HfCu2As2 (No. 164) by r2SCAN+rVV10 → cell volume per atom 16.7 Å³/atom
diarsenic trioxide (No. 9) by r2SCAN+rVV10 → self-trapped hole (STH) binding energy 0.14 eV, self-trapped hole level depth 1.09 eV
0.96 µm layer of doped (1 × 10¹⁵/cm³) Al3GaSb4 by GGA-PBEsol → formation energy relative to the binaries 3.1 meV per atom
Cd2Br3 (No. 164) by DD-RSH-CAM with spin-orbit coupling → computed DD-RSH-CAM E_g(min. direct) − E_g(fundamental) 0.73 eV